{"formula": "amorphous In-Ga-Zn oxide (In:Ga:Zn = 1:4:1)", "case": "Ga atom (with a share of the trapped electrons; neighbours O at 1.89, 1.94 and 2.01 Å; nearest metal Ga at 2.56 Å; 1.5 Å from the defect) at an O vacancy holding one H (charge -1; as H on metal; the missing O was bonded to 3 Ga and 1 Zn; nearest metals Ga at 1.5 Å, Ga at 1.8 Å, Zn at 2.2 Å, Ga at 2.4 Å and Zn at 3.4 Å)", "xc": "LAK on r2SCAN geometries", "remark": "such values missed their lab check; a learned potential made the glass; it may ionize in a larger cell; metals trap two of the electrons, and in HSE06 such forms are almost never as stable as charge +1", "quadrupole interaction constant C_Q of the ⁷¹Ga nucleus [MHz]": 28.0, "asymmetry parameter η of the electric field gradient tensor": 0.63}